First-principles data

[BEEF-vdW on rev-vdW-DF2 geometries] bare Au(111), ordered monolayer of the thiol C7H8S (R-SH → RS* + ½ H2, R = benzyl), 3.92 molecules per nm², 2 per cell (remark: this kind of calculation missed its lab check; without the metal adatoms that real thiolates bind; such changes were mostly too negative; without the herringbone reconstruction): work function shift ΔΦ on coating = -1.06 eV